{"formula": "gaseous AuMe(PH3)", "case": "name: methyl(phosphine)gold", "xc": "binary-encounter-Bethe (BEB) theory on G0W0 levels//ωB97X-D3(BJ)", "remark": "not checked against measurements", "Maxwellian electron-impact ionization rate coefficient at T_e = 2 eV [m³/s]": 6.5e-16, "Maxwellian electron-impact ionization rate coefficient at T_e = 3 eV [m³/s]": 4.6e-15, "Maxwellian electron-impact ionization rate coefficient at T_e = 5 eV [m³/s]": 2.6e-14, "Maxwellian electron-impact ionization rate coefficient at T_e = 10 eV [m³/s]": 1.2e-13}
{"formula": "gaseous MgCp(NCO)", "case": "name: (cyclopentadienyl)(isocyanato)magnesium", "xc": "binary-encounter-Bethe (BEB) theory on G0W0 levels//ωB97X-D3(BJ)", "remark": "not checked against measurements", "Maxwellian electron-impact ionization rate coefficient at T_e = 2 eV [m³/s]": 5.3e-16, "Maxwellian electron-impact ionization rate coefficient at T_e = 3 eV [m³/s]": 4e-15, "Maxwellian electron-impact ionization rate coefficient at T_e = 5 eV [m³/s]": 2.5e-14, "Maxwellian electron-impact ionization rate coefficient at T_e = 10 eV [m³/s]": 1.3e-13}
{"formula": "gaseous Ti(SH)3", "case": "name: tris(sulfanyl)titanium", "xc": "binary-encounter-Bethe (BEB) theory on Hartree-Fock orbitals with an ωB97M-V threshold", "remark": "not checked against measurements; its ionization threshold is unsure", "Maxwellian electron-impact ionization rate coefficient at T_e = 2 eV [m³/s]": 5.7e-16, "Maxwellian electron-impact ionization rate coefficient at T_e = 3 eV [m³/s]": 4.3e-15, "Maxwellian electron-impact ionization rate coefficient at T_e = 5 eV [m³/s]": 2.6e-14}
{"formula": "gaseous GeHI", "case": "name: iodogermylene", "xc": "binary-encounter-Bethe (BEB) theory on G0W0 levels//ωB97X-D3(BJ)", "remark": "not checked against measurements", "Maxwellian electron-impact ionization rate coefficient at T_e = 2 eV [m³/s]": 6.8e-16, "Maxwellian electron-impact ionization rate coefficient at T_e = 3 eV [m³/s]": 4.6e-15, "Maxwellian electron-impact ionization rate coefficient at T_e = 5 eV [m³/s]": 2.4e-14, "Maxwellian electron-impact ionization rate coefficient at T_e = 10 eV [m³/s]": 9.9e-14}
{"formula": "gaseous MoOBr3", "case": "name: tribromooxomolybdenum", "xc": "binary-encounter-Bethe (BEB) theory on G0W0 levels//ωB97X-D3(BJ)", "remark": "not checked against measurements", "Maxwellian electron-impact ionization rate coefficient at T_e = 2 eV [m³/s]": 5.2e-16, "Maxwellian electron-impact ionization rate coefficient at T_e = 3 eV [m³/s]": 4.4e-15, "Maxwellian electron-impact ionization rate coefficient at T_e = 5 eV [m³/s]": 2.8e-14, "Maxwellian electron-impact ionization rate coefficient at T_e = 10 eV [m³/s]": 1.4e-13}
{"formula": "gaseous WCl5(SMe2)", "case": "name: pentachloro(dimethyl sulfide)tungsten", "xc": "binary-encounter-Bethe (BEB) theory on G0W0 levels//ωB97X-D3(BJ)", "remark": "not checked against measurements", "Maxwellian electron-impact ionization rate coefficient at T_e = 2 eV [m³/s]": 8.5e-16, "Maxwellian electron-impact ionization rate coefficient at T_e = 3 eV [m³/s]": 7.2e-15, "Maxwellian electron-impact ionization rate coefficient at T_e = 5 eV [m³/s]": 4.7e-14, "Maxwellian electron-impact ionization rate coefficient at T_e = 10 eV [m³/s]": 2.4e-13}
{"formula": "gaseous AlH3(PH3)", "case": "name: trihydrido(phosphine)aluminium", "xc": "binary-encounter-Bethe (BEB) theory on G0W0 levels//ωB97X-D3(BJ)", "remark": "not checked against measurements", "Maxwellian electron-impact ionization rate coefficient at T_e = 2 eV [m³/s]": 3.2e-16, "Maxwellian electron-impact ionization rate coefficient at T_e = 3 eV [m³/s]": 2.7e-15, "Maxwellian electron-impact ionization rate coefficient at T_e = 5 eV [m³/s]": 1.7e-14, "Maxwellian electron-impact ionization rate coefficient at T_e = 10 eV [m³/s]": 8e-14}
{"formula": "gaseous CH2tBu", "case": "name: neopentyl radical", "xc": "binary-encounter-Bethe (BEB) theory on G0W0 levels//ωB97X-D3(BJ)", "remark": "not checked against measurements", "Maxwellian electron-impact ionization rate coefficient at T_e = 2 eV [m³/s]": 3.2e-16, "Maxwellian electron-impact ionization rate coefficient at T_e = 3 eV [m³/s]": 2.6e-15, "Maxwellian electron-impact ionization rate coefficient at T_e = 5 eV [m³/s]": 1.8e-14, "Maxwellian electron-impact ionization rate coefficient at T_e = 10 eV [m³/s]": 9.9e-14}
{"formula": "gaseous MoBr2(CO)4", "case": "name: dibromotetracarbonylmolybdenum", "xc": "binary-encounter-Bethe (BEB) theory on G0W0 levels//ωB97X-D3(BJ)", "remark": "not checked against measurements", "Maxwellian electron-impact ionization rate coefficient at T_e = 2 eV [m³/s]": 1.1e-15, "Maxwellian electron-impact ionization rate coefficient at T_e = 3 eV [m³/s]": 7.3e-15, "Maxwellian electron-impact ionization rate coefficient at T_e = 5 eV [m³/s]": 4.1e-14, "Maxwellian electron-impact ionization rate coefficient at T_e = 10 eV [m³/s]": 1.9e-13}
{"formula": "gaseous WF2(OH)", "case": "name: difluoro(hydroxo)tungsten", "xc": "binary-encounter-Bethe (BEB) theory on G0W0 levels//ωB97X-D3(BJ)", "remark": "not checked against measurements; a ground state's spin is unsure", "Maxwellian electron-impact ionization rate coefficient at T_e = 2 eV [m³/s]": 3.2e-16, "Maxwellian electron-impact ionization rate coefficient at T_e = 3 eV [m³/s]": 2.1e-15, "Maxwellian electron-impact ionization rate coefficient at T_e = 5 eV [m³/s]": 1.2e-14, "Maxwellian electron-impact ionization rate coefficient at T_e = 10 eV [m³/s]": 6.2e-14}
{"formula": "gaseous Ti(NEt2)4", "case": "name: tetrakis(diethylamido)titanium", "xc": "binary-encounter-Bethe (BEB) theory on G0W0 levels//ωB97X-D3(BJ)", "remark": "not checked against measurements", "Maxwellian electron-impact ionization rate coefficient at T_e = 2 eV [m³/s]": 2.5e-15, "Maxwellian electron-impact ionization rate coefficient at T_e = 3 eV [m³/s]": 1.6e-14, "Maxwellian electron-impact ionization rate coefficient at T_e = 5 eV [m³/s]": 9.4e-14, "Maxwellian electron-impact ionization rate coefficient at T_e = 10 eV [m³/s]": 4.6e-13}
{"formula": "gaseous Si(OMe)3(acac)", "case": "name: (acetylacetonato)trimethoxysilane", "xc": "binary-encounter-Bethe (BEB) theory on G0W0 levels//ωB97X-D3(BJ)", "remark": "not checked against measurements", "Maxwellian electron-impact ionization rate coefficient at T_e = 2 eV [m³/s]": 6.5e-16, "Maxwellian electron-impact ionization rate coefficient at T_e = 3 eV [m³/s]": 5.6e-15, "Maxwellian electron-impact ionization rate coefficient at T_e = 5 eV [m³/s]": 3.8e-14, "Maxwellian electron-impact ionization rate coefficient at T_e = 10 eV [m³/s]": 2.1e-13}
{"formula": "gaseous Sc(tBu)Cl2", "case": "name: (tert-butyl)dichloroscandium", "xc": "binary-encounter-Bethe (BEB) theory on G0W0 levels//ωB97X-D3(BJ)", "remark": "not checked against measurements", "Maxwellian electron-impact ionization rate coefficient at T_e = 2 eV [m³/s]": 6e-16, "Maxwellian electron-impact ionization rate coefficient at T_e = 3 eV [m³/s]": 4.8e-15, "Maxwellian electron-impact ionization rate coefficient at T_e = 5 eV [m³/s]": 3.2e-14, "Maxwellian electron-impact ionization rate coefficient at T_e = 10 eV [m³/s]": 1.6e-13}
{"formula": "gaseous hfac", "case": "name: the neutral radical of the hexafluoroacetylacetonato ligand", "xc": "binary-encounter-Bethe (BEB) theory on Hartree-Fock orbitals with an ωB97M-V threshold", "remark": "not checked against measurements", "Maxwellian electron-impact ionization rate coefficient at T_e = 2 eV [m³/s]": 3.9e-17, "Maxwellian electron-impact ionization rate coefficient at T_e = 3 eV [m³/s]": 5.4e-16}
{"formula": "gaseous VCl3(NHtBu)", "case": "name: (tert-butylamido)trichlorovanadium", "xc": "binary-encounter-Bethe (BEB) theory on G0W0 levels//ωB97X-D3(BJ)", "remark": "not checked against measurements", "Maxwellian electron-impact ionization rate coefficient at T_e = 2 eV [m³/s]": 5e-16, "Maxwellian electron-impact ionization rate coefficient at T_e = 3 eV [m³/s]": 4.7e-15, "Maxwellian electron-impact ionization rate coefficient at T_e = 5 eV [m³/s]": 3.4e-14, "Maxwellian electron-impact ionization rate coefficient at T_e = 10 eV [m³/s]": 1.9e-13}
{"formula": "gaseous Al(NMe2)3", "case": "name: tris(dimethylamido)aluminium", "xc": "binary-encounter-Bethe (BEB) theory on G0W0 levels//ωB97X-D3(BJ)", "remark": "not checked against measurements", "Maxwellian electron-impact ionization rate coefficient at T_e = 2 eV [m³/s]": 1.1e-15, "Maxwellian electron-impact ionization rate coefficient at T_e = 3 eV [m³/s]": 7.4e-15, "Maxwellian electron-impact ionization rate coefficient at T_e = 5 eV [m³/s]": 4.3e-14, "Maxwellian electron-impact ionization rate coefficient at T_e = 10 eV [m³/s]": 2.1e-13}
{"formula": "gaseous TiFCl", "case": "name: chlorofluorotitanium", "xc": "binary-encounter-Bethe (BEB) theory on G0W0 levels//ωB97X-D3(BJ)", "remark": "not checked against measurements", "Maxwellian electron-impact ionization rate coefficient at T_e = 2 eV [m³/s]": 2.8e-16, "Maxwellian electron-impact ionization rate coefficient at T_e = 3 eV [m³/s]": 2e-15, "Maxwellian electron-impact ionization rate coefficient at T_e = 5 eV [m³/s]": 1.2e-14, "Maxwellian electron-impact ionization rate coefficient at T_e = 10 eV [m³/s]": 6.1e-14}
{"formula": "gaseous SF5", "case": "name: sulfur pentafluoride", "xc": "binary-encounter-Bethe (BEB) theory on G0W0 levels//ωB97X-D3(BJ)", "remark": "not checked against measurements", "Maxwellian electron-impact ionization rate coefficient at T_e = 2 eV [m³/s]": 2.1e-17, "Maxwellian electron-impact ionization rate coefficient at T_e = 3 eV [m³/s]": 3.1e-16, "Maxwellian electron-impact ionization rate coefficient at T_e = 5 eV [m³/s]": 3.7e-15, "Maxwellian electron-impact ionization rate coefficient at T_e = 10 eV [m³/s]": 3.1e-14}
{"formula": "gaseous TiF2", "case": "name: titanium difluoride", "xc": "binary-encounter-Bethe (BEB) theory on G0W0 levels//ωB97X-D3(BJ)", "remark": "not checked against measurements", "Maxwellian electron-impact ionization rate coefficient at T_e = 2 eV [m³/s]": 2.2e-16, "Maxwellian electron-impact ionization rate coefficient at T_e = 3 eV [m³/s]": 1.4e-15, "Maxwellian electron-impact ionization rate coefficient at T_e = 5 eV [m³/s]": 7.7e-15, "Maxwellian electron-impact ionization rate coefficient at T_e = 10 eV [m³/s]": 3.9e-14}
{"formula": "gaseous MoO2Cl2(thf)", "case": "name: dichlorodioxo(tetrahydrofuran)molybdenum", "xc": "binary-encounter-Bethe (BEB) theory on Hartree-Fock orbitals with an ωB97M-V threshold", "remark": "not checked against measurements", "Maxwellian electron-impact ionization rate coefficient at T_e = 2 eV [m³/s]": 2.1e-16, "Maxwellian electron-impact ionization rate coefficient at T_e = 3 eV [m³/s]": 2.4e-15, "Maxwellian electron-impact ionization rate coefficient at T_e = 5 eV [m³/s]": 2e-14, "Maxwellian electron-impact ionization rate coefficient at T_e = 10 eV [m³/s]": 1.3e-13}
{"formula": "gaseous AlH2(CF3)", "case": "name: dihydrido(trifluoromethyl)aluminium", "xc": "binary-encounter-Bethe (BEB) theory on Hartree-Fock orbitals with an ωB97M-V threshold", "remark": "not checked against measurements", "Maxwellian electron-impact ionization rate coefficient at T_e = 2 eV [m³/s]": 7.3e-17, "Maxwellian electron-impact ionization rate coefficient at T_e = 3 eV [m³/s]": 7.8e-16, "Maxwellian electron-impact ionization rate coefficient at T_e = 5 eV [m³/s]": 6.4e-15, "Maxwellian electron-impact ionization rate coefficient at T_e = 10 eV [m³/s]": 4e-14}
{"formula": "gaseous CuBr2", "case": "name: copper dibromide", "xc": "binary-encounter-Bethe (BEB) theory on Hartree-Fock orbitals with an ωB97M-V threshold", "remark": "not checked against measurements", "Maxwellian electron-impact ionization rate coefficient at T_e = 2 eV [m³/s]": 3.1e-16, "Maxwellian electron-impact ionization rate coefficient at T_e = 3 eV [m³/s]": 2.7e-15, "Maxwellian electron-impact ionization rate coefficient at T_e = 5 eV [m³/s]": 1.7e-14}
{"formula": "gaseous SnH2F", "case": "name: fluorodihydridotin", "xc": "binary-encounter-Bethe (BEB) theory on G0W0 levels//ωB97X-D3(BJ)", "remark": "not checked against measurements", "Maxwellian electron-impact ionization rate coefficient at T_e = 2 eV [m³/s]": 1.8e-16, "Maxwellian electron-impact ionization rate coefficient at T_e = 3 eV [m³/s]": 1.4e-15, "Maxwellian electron-impact ionization rate coefficient at T_e = 5 eV [m³/s]": 8.4e-15, "Maxwellian electron-impact ionization rate coefficient at T_e = 10 eV [m³/s]": 4.2e-14}
{"formula": "gaseous GeMe3(OAc)", "case": "name: (acetato)trimethylgermane", "xc": "binary-encounter-Bethe (BEB) theory on Hartree-Fock orbitals with an ωB97M-V threshold", "remark": "not checked against measurements", "Maxwellian electron-impact ionization rate coefficient at T_e = 2 eV [m³/s]": 2.5e-16, "Maxwellian electron-impact ionization rate coefficient at T_e = 3 eV [m³/s]": 2.4e-15, "Maxwellian electron-impact ionization rate coefficient at T_e = 5 eV [m³/s]": 1.9e-14}
{"formula": "gaseous Mo(cod)(CO)4", "case": "name: tetracarbonyl(1,5-cyclooctadiene)molybdenum", "xc": "binary-encounter-Bethe (BEB) theory on G0W0 levels//ωB97X-D3(BJ)", "remark": "not checked against measurements", "Maxwellian electron-impact ionization rate coefficient at T_e = 2 eV [m³/s]": 1.9e-15, "Maxwellian electron-impact ionization rate coefficient at T_e = 3 eV [m³/s]": 1.1e-14, "Maxwellian electron-impact ionization rate coefficient at T_e = 5 eV [m³/s]": 5.9e-14, "Maxwellian electron-impact ionization rate coefficient at T_e = 10 eV [m³/s]": 2.8e-13}
{"formula": "gaseous InCl2(iPr-amd)", "case": "name: dichloro(N,N'-diisopropylacetamidinato)indium", "xc": "binary-encounter-Bethe (BEB) theory on Hartree-Fock orbitals with an ωB97M-V threshold", "remark": "not checked against measurements", "Maxwellian electron-impact ionization rate coefficient at T_e = 2 eV [m³/s]": 6.3e-16, "Maxwellian electron-impact ionization rate coefficient at T_e = 3 eV [m³/s]": 5.3e-15, "Maxwellian electron-impact ionization rate coefficient at T_e = 5 eV [m³/s]": 3.7e-14, "Maxwellian electron-impact ionization rate coefficient at T_e = 10 eV [m³/s]": 2.1e-13}
{"formula": "gaseous BH(NH2)2", "case": "name: diaminoborane", "xc": "binary-encounter-Bethe (BEB) theory on G0W0 levels//ωB97X-D3(BJ)", "remark": "not checked against measurements", "Maxwellian electron-impact ionization rate coefficient at T_e = 2 eV [m³/s]": 1.9e-16, "Maxwellian electron-impact ionization rate coefficient at T_e = 3 eV [m³/s]": 1.6e-15, "Maxwellian electron-impact ionization rate coefficient at T_e = 5 eV [m³/s]": 1e-14, "Maxwellian electron-impact ionization rate coefficient at T_e = 10 eV [m³/s]": 5.3e-14}
{"formula": "gaseous Ir(CO)4", "case": "name: tetracarbonyliridium", "xc": "binary-encounter-Bethe (BEB) theory on G0W0 levels//ωB97X-D3(BJ)", "remark": "not checked against measurements", "Maxwellian electron-impact ionization rate coefficient at T_e = 2 eV [m³/s]": 7.2e-16, "Maxwellian electron-impact ionization rate coefficient at T_e = 3 eV [m³/s]": 4.3e-15, "Maxwellian electron-impact ionization rate coefficient at T_e = 5 eV [m³/s]": 2.4e-14, "Maxwellian electron-impact ionization rate coefficient at T_e = 10 eV [m³/s]": 1.2e-13}
{"formula": "gaseous OsH2", "case": "name: osmium dihydride", "xc": "binary-encounter-Bethe (BEB) theory on Hartree-Fock orbitals with an ωB97M-V threshold", "remark": "not checked against measurements", "Maxwellian electron-impact ionization rate coefficient at T_e = 2 eV [m³/s]": 4.4e-16}
{"formula": "gaseous WCl5(NHMe2)", "case": "name: pentachloro(dimethylamine)tungsten", "xc": "binary-encounter-Bethe (BEB) theory on G0W0 levels//ωB97X-D3(BJ)", "remark": "not checked against measurements", "Maxwellian electron-impact ionization rate coefficient at T_e = 2 eV [m³/s]": 7.6e-16, "Maxwellian electron-impact ionization rate coefficient at T_e = 3 eV [m³/s]": 6.5e-15, "Maxwellian electron-impact ionization rate coefficient at T_e = 5 eV [m³/s]": 4.3e-14, "Maxwellian electron-impact ionization rate coefficient at T_e = 10 eV [m³/s]": 2.2e-13}
{"formula": "gaseous Ir(CO)(PMe3)", "case": "name: carbonyl(trimethylphosphine)iridium", "xc": "binary-encounter-Bethe (BEB) theory on G0W0 levels//ωB97X-D3(BJ)", "remark": "not checked against measurements", "Maxwellian electron-impact ionization rate coefficient at T_e = 2 eV [m³/s]": 2e-15, "Maxwellian electron-impact ionization rate coefficient at T_e = 3 eV [m³/s]": 1e-14, "Maxwellian electron-impact ionization rate coefficient at T_e = 5 eV [m³/s]": 4.9e-14, "Maxwellian electron-impact ionization rate coefficient at T_e = 10 eV [m³/s]": 2.1e-13}
{"formula": "gaseous Ga(CH2SiMe3)Cl2", "case": "name: dichloro(trimethylsilylmethyl)gallium", "xc": "binary-encounter-Bethe (BEB) theory on G0W0 levels//ωB97X-D3(BJ)", "remark": "not checked against measurements", "Maxwellian electron-impact ionization rate coefficient at T_e = 2 eV [m³/s]": 4.7e-16, "Maxwellian electron-impact ionization rate coefficient at T_e = 3 eV [m³/s]": 4.5e-15, "Maxwellian electron-impact ionization rate coefficient at T_e = 5 eV [m³/s]": 3.2e-14, "Maxwellian electron-impact ionization rate coefficient at T_e = 10 eV [m³/s]": 1.8e-13}